Simulation summary

| crystal | system | theory | smallest Au-Au separation within the cluster [Å] | shortest distance to a surface N atom [Å] | cluster net charge from Bader analysis [e] | μ$_{spin}$(cluster), Hirshfeld [μ_B] | cluster/support interaction energy with the isolated cluster kept at its adsorbed geometry (positive for attraction) [eV] |
|---|---|---|---|---|---|---|---|
| Au_3 on β-Si$_{3}$N$_{4}$(10$\bar{1}$0) (4.5 NH$_{2}$ nm⁻² and 4.5 NH nm⁻²) | most stable structure that is 3D or stands on the surface | r²SCAN+rVV10 | 2.54 | 2.19 | -0.36 | 0.7 | 2.89 |